Q: What does DFT (PBEsol) give for an ordered alloy with Si on 1 of 8 Ti sites in TiN (Fm-3m) (neutral Ti7SiN8 cell of symmetry Fm-3m, in tension along [100], other stresses relaxed)?
A: The true stress in tension at 12.5% strain is 32.8 GPa and the true stress in tension at 15% strain is 29.7 GPa.

Task: estimate the r²SCAN+rVV10 result for the reaction As-Se + NH3 → As-NH2 + H-Se of one molecule with one As-Se bond in As2Se3 in non-crystalline form (one 2.42 Å bond taken as typical, in a 100° As–Se–As linkage with 3 Se on the attacked As and 2 As on the leaving-group Se, once the product has formed) (remark: a learned potential made the glass).
Answer: distance between the attacked As and the leaving Se 3.42 Å, d(As–N) between the attacked atom and the N from the molecule 1.86 Å, d(N_molecule–H_transferred) 4.39 Å and distance between the leaving Se and the transferred H 1.50 Å

Task: estimate the HSE06 hybrid DFT result for Si on Hf's site next to Ti on Hf's site in HfO2 (Pca21) (charge +1, spin 1/2, about C1 symmetry, nucleus: Hf with 7 O at 2.00 to 2.47 Å, 2.47 Å from the atom with the most spin) (remark: a lower, rearranged state exists; the electron may be partly the host's own; the isotropic part lacks core polarization).
Answer: ¹⁷⁷Hf isotropic hyperfine parameter a_iso -5.15 MHz and ¹⁷⁷Hf anisotropic hyperfine parameter b (A∥ = a + 2b) -0.09 MHz

Task: estimate the r²SCAN+rVV10 on rescaled r²SCAN geometries result for S at a vacancy trap on the N sublattice of WN (Pm-3m) (S adjacent to 4 W and 8 N, including the cost of creating the vacancy, H2S as S source with H2 as by-product, elemental reservoir for the removed N) (remark: not checked against measurements).
Answer: heat of solution without zero-point correction 2.74 eV and energy of solution corrected for zero-point vibrations using r2SCAN frequencies 2.68 eV

Task: estimate the PBEsol ΔSCF on r²SCAN+rVV10 geometries result for an S atom (bonded to O of the surface; accepting 2 H bonds from O) of adsorbed atomic S on α-cristobalite SiO2(101) with 2.4 OSiMe3 and 2.4 OH per nm² (coverage 0.61 per nm²) (remark: its lab check passed, but had no case like this; one of several forms of this termination; at best metastable, as a reacted form is lower; less sure, as electrons probably drifted into a level that the hole pulls down).
Answer: binding energy Eb of the sulfur 2p3/2 level with respect to the vacuum level of the surface without adsorbates (calibrated to one measured line) 167.73 eV

Q: What does PBEsol (partly with r²SCAN force constants) + T-matrix give for the fluorine interstitial (F(i)) in bromellite (BeO) (q = -1) (remark: not checked against measurements; the defect's scattering is probably a little low; a charged defect's resonance can depend on the cell's size)?
A: The lowest phonon scattering resonance frequency (sharp or broad) from phase-shift analysis is 6.8 THz.

Task: estimate the ωB97M-V//ωB97X-D3(BJ) result for the gas-phase abstraction Ru(cymene)(tmm) + CH3 → Ru(cyclo[C(CH(CH2)(CH3))CHCHC(CH3)CHCH])(tmm) + CH4 (cymene: p-cymene, tmm: trimethylenemethane).
Answer: Eckart tunnelling factor κ at 100 °C for the highest TS 13, Eckart tunnelling factor κ at 200 °C for the highest TS 4.3, Eckart tunnelling factor κ at 300 °C for the highest TS 2.6 and Eckart tunnelling factor κ at 400 °C for the highest TS 2

Q: What does HSE06 hybrid DFT give for a Ga dangling bond with three As back-bonds plus an added Cl atom near the interface between Al2O3 and In0.5Ga0.5As(110) (1.1 Å into the In0.5Ga0.5As from interface 1, its upper (110) face against Al2O3) (remark: one site in one model; the site was built around H, so may be tight; a lower structure may be missing; the passivant also bonds to other atoms; not checked against measurements)?
A: The binding energy of Cl relative to a free Cl atom (positive if bound), charge state 0 before and after binding is 3.65 eV, the chlorine binding energy referenced to the free atom (Fermi energy at the In0.5Ga0.5As valence-band maximum, positive if favourable) is 2.63 eV, the binding energy relative to an isolated Cl atom with the Fermi level at midgap of In0.5Ga0.5As (positive = bound) is 2.89 eV and the energy gain on capture of a neutral Cl atom from vacuum (Fermi level at the In0.5Ga0.5As conduction-band minimum, positive if exothermic) is 3.15 eV.

Q: What does DFT (PBEsol) give for RP-phase Sr4Ti3O10 with 4 Ba_Sr per 2 f.u. (lowest arrangement found, stress-free, space group Fmm2, the ideal Ruddlesden-Popper cell's axes a ≤ b) (remark: the same calculation in PBEsol on the r2SCAN+rVV10 structure missed its lab check)?
A: The electronic dielectric constant along a is 5.81, the high-frequency dielectric constant along b is 5.81 and the optical permittivity ε∞ along c is 5.61.

Task: estimate the ωB97X-D3(BJ) result for the product complex of the gas-phase ligand exchange TiCpCl3 + AlH3 → TiHCl3 + AlH2Cp (calculated as a singlet).
Answer: interatomic distance R(Ti-C) for the bond cleaved during the reaction 3.10 Å, Mayer bond order of the reaction's scissile Ti–C bond 0.06, interatomic distance R(Al-H) for the bond cleaved during the reaction 1.76 Å, Mayer bond order of the reaction's scissile Al–H bond 0.39, d(Ti–H) for the bond formed by the reaction 1.76 Å and titanium-hydrogen bond order from Mayer analysis for the bond that the reaction forms 0.56

Q: What does harmonic transition-state theory on RPBE//rev-vdW-DF2 give for the reaction SiH2Cl2* → SiHCl2* + H* on Si-terminated Mo3Si(110) precovered with 3.0 CO per nm² (1.35 nm² cell)?
A: The log10 of the reactive sticking coefficient at 300 °C, neglecting site blocking by the layer is -0.4.

Q: What does ωB97M-V/SMD//B3LYP-D4 give for the aqueous cleavage of the Sn-O bond of Sn(OH)3-OGa(OH)2(H2O) (a cluster model of an oxide of In, Ga, Zn or Sn, such as IGZO or ITO) by oxalic acid (extra explicit waters: 3, etchant: 1 M, path: new group binds to the metal first) (remark: this method missed its lab check; includes the metal's uptake of water; the metal may hold too few waters; forms with a further bridge, which can be much lower, were left out)?
A: The Gibbs free energy of the reactant complex relative to the separated reactants at 25 °C is -80.9 kJ/mol, the ΔG‡(TS1) vs. separated reactants (Sn–O formation, 25 °C) is -61.6 kJ/mol, the relative free energy of TS2 at 25 °C (Sn-O bond formation, separated reactants taken as zero) is -72.6 kJ/mol, the second-intermediate free energy referenced to the free reactants (bond not yet broken, entering group other than water bonded to the metal, 25 °C) is -135.9 kJ/mol and the G(product complex) − G(separated reactants) at 25 °C is -107.5 kJ/mol.

Q: What does r2SCAN meta-GGA give for an O atom (bonded to 1 Ga and 2 Zn; 2.81 Å from the defect) at interstitial H (charge -1; as H on metal; nearest metals Ga at 1.6 Å, Zn at 1.8 Å, Zn at 3.0 Å, Ga at 3.4 Å and Ga at 3.4 Å) in a-GaZnO (Ga:Zn = 2:1) (remark: such values missed their lab check; a learned potential made the glass; usually not the lowest form at this charge)?
A: The nuclear quadrupole coupling constant C_Q of ¹⁷O is 5.49 MHz and the electric-field-gradient (EFG) asymmetry η is 0.42.

Q: What does ωB97X-D3(BJ) give for the reactant complex of the gas-phase insertion WCl5 + SiHCl → W(SiHCl2)Cl4 (doublet)?
A: The entropy relative to the separated reactants at 298 K and 1 bar is -163.1 J/(mol K), the r(W–H) for the extra bond linking the two reactants is 1.82 Å, the bond order (Mayer) of the additional W···H bonding interaction between the reactants is 0.50, the total Hirshfeld charge of the reactant 1 fragment is 0.00 e and the net spin population (α − β) on the first reactant moiety is 1.01.

Task: estimate the r2SCAN meta-GGA result for an H atom (of a hydroxyl; nearest O at 0.983 and 2.01 Å; its O has Zn at 2.04 Å (which has 4 O), Zn at 2.08 Å (4 O), Zn at 2.15 Å (4 O)) at interstitial H (charge +1; as a hydroxyl; nearest metals Zn at 2.4 Å, Zn at 2.5 Å, Zn at 2.5 Å, Ga at 3.0 Å and Zn at 3.0 Å) in a-GaZnO (Ga:Zn = 1:1) (remark: such values missed their lab check, which had only other elements; a learned potential made the glass).
Answer: quadrupolar coupling C_Q(²H) 0.247 MHz and electric-field-gradient (EFG) asymmetry η 0.01

Task: estimate the TASK on r²SCAN+rVV10 geometries result for an MFM capacitor at 0 V (ferroelectric: Pca21 Hf0.5Zr0.5O2 (111), both electrodes: Rh (111)) (6 cation planes thick, ordered alloy, fcc Rh strained to fit the film, abrupt single-domain model, polarization counted from cubic fluorite, with 1/2 O removed and 1/2 N added for each outermost cation at its top interface) (remark: not checked against measurements; such voltages were far off in lab checks, mostly with the wrong sign).
Answer: internal bias voltage at zero displacement field (top minus bottom electron barrier height) -0.34 V

Q: What does r²SCAN on HSE06 geometries give for Co on Ge's site in diamond-cubic Ge (Fd-3m) (at the measured lattice, charge 0, spin 1/2, about C3v symmetry, nucleus: Ge with 4 Ge at 2.44 to 2.45 Å, 6.17 Å from the atom with the most spin, mean of 3 alike) (remark: may be spin-contaminated; the isotropic part lacks core polarization)?
A: The isotropic ⁷³Ge hyperfine constant is -11.9 MHz and the ⁷³Ge dipolar hyperfine constant T (A∥ = a_iso + 2T) is -0.56 MHz.

Task: estimate the RPBE//rev-vdW-DF2 result for the reaction Ru(hfac)2(CO)2* → Ru(hfac)2(CO)* + CO* on Ru(0001) precovered with 13.2 Al per nm² (1.59 nm² cell, hfac: hexafluoroacetylacetonate) (remark: the surface itself rearranges; the search may have missed a lower arrangement of the layer; it binds differently on the clean surface).
Answer: transition-state destabilisation relative to the clean surface, both energies referenced to the gas (positive = less stable) -0.06 eV

Task: estimate the r²SCAN+rVV10 on rescaled rev-vdW-DF2 geometries result for subsurface interstitial O under the Si-terminated PtSi(011) surface (axes b < a < c, 1.3 O atoms/nm², most stable site up to 2.37 Å deep) (remark: the same calculation in rev-vdW-DF2 missed its lab check on pure metals; metastable, as a structure with a displaced host atom lies lower).
Answer: absorption energy (O referenced to gas-phase H2O − H2, negative = exothermic) 1.14 eV

Task: estimate the HSE06 on r²SCAN+rVV10 geometries result for a parallel bilayer of CdI2-type ZnCl2 on PtS2, strained to a common lattice, AbC AbC stacked (stacking listed bottom to top, anions in uppercase, layers strained to a common in-plane lattice constant) (remark: not checked against measurements).
Answer: theoretical electronic band gap 2.67 eV

Q: What does r²SCAN+rVV10 give for polar o-ZrO2 co-doped with cation-site Al (3.12%) and anion-site H (1.56%) (cell and ions relaxed to zero stress, single Zr31AlO63H SQS cell)?
A: The effective CN of H is 2.9 and the d_mean(H), bond length is 2.062 Å.

Task: estimate the LAK on r²SCAN geometries result for an O atom (bonded to 2 In and 1 Ga; 2.59 Å from the defect) at interstitial H (charge -1; as H on metal; nearest metals In at 1.8 Å, In at 2.3 Å, In at 2.7 Å, In at 3.0 Å and Ga at 3.2 Å) in amorphous In-Ga-Zn-O (In:Ga:Zn = 3:1:1) (remark: such values missed their lab check; a learned potential made the glass; usually not the lowest form at this charge).
Answer: nuclear quadrupole coupling constant C_Q of ¹⁷O 4.99 MHz

Q: What does HSE06 hybrid DFT give for the platinum interstitial (Pt(i)) in hexagonal GeO2 (remark: a lower state may be missing; this method missed its lab check on levels)?
A: The FWHM at 300 K of the luminescence from hole capture by a centre of charge +1 is 0.77 eV.

Task: estimate the HSE06-D3(BJ)//r²SCAN+rVV10 result for the reaction Al(acnac)3* → Al vacancy + Al(acnac)3(g) (acnac = 4-iminopent-2-en-2-olate) at a top Al atom (originally bonded to 5 F) on (01-12) surface of α-AlF3 at its pentacoordinate site (cell area 1.92 nm²) (remark: not checked against measurements; a state may be metastable).
Answer: etch product desorption energy 4.11 eV